Q: What does rev-vdW-DF2 give for the band of the rock of CH3 bonded to Si (mixed with the antisymmetric Si-C stretch of CH3 bonded to Si; the 3rd highest in wavenumber of 3 such; 2 modes per cell) at the reacting site after the step SiMe3(NMe2) → SiMe3* + NMe2* on clean Si(100)-p(2×2) with buckled dimers (1.2 nm² supercell) (remark: the product may have lower forms)?
A: The harmonic wavenumber (intensity-weighted mean) is 681 cm-1.